Computed values

crystal  symmetry  theory  result
Mg$_7$Pd$_2$Ag  No. 156  r2SCAN  reflectance at 450 nm 70 %; reflectance at 550 nm 70 %; reflectance at 633 nm 86 %; reflectance at 650 nm 86 %
Co2VGe  P63/mmc  r2SCAN  average Co Bader charge -0.51 e; average V Bader charge 1.16 e; average Ge Bader charge -0.14 e